* V_O near the a-SiO2/a-InGaZnO4 interface, d = 4.2 Å from interface 1 into a-InGaZnO4, first shell 1 Ga / 2 In: TASK (remark: one site in one model; a metastable level in HSE06; the glass itself may hold the carrier; not converged with the cell's size; the same calculation in HSE06 missed its lab check) transition level above valence band of amorphous InGaZnO4 (+1/0) 1.49 eV